Simulation summary

At the DFT (PBE) level, MnP-type NiSi(001) in Pnma (5.6 Å film) shows a work function Φ of 4.3 eV. Experiment gives NiSi (Pnma) a work function of 4.84 eV (approximate value).
At the DFT (PBE) level, a neutral Si vacancy in GeSi2N4 in I-42d (28-atom cell, from the pure elements) shows a defect formation energy of 10.2 eV.
According to DFT-LDA, γ-TiAl(110) in P4/mmm (10.0 Å film) has a work function Φ of 4.1 eV.
According to RPBE, Ga₃PAs₂(101̄0) in P6₃mc (3.4 Å film) (remark: doubtful: it includes the strain energy of another functional's geometry) has a surface energy per unit area of 0.3 J m-2.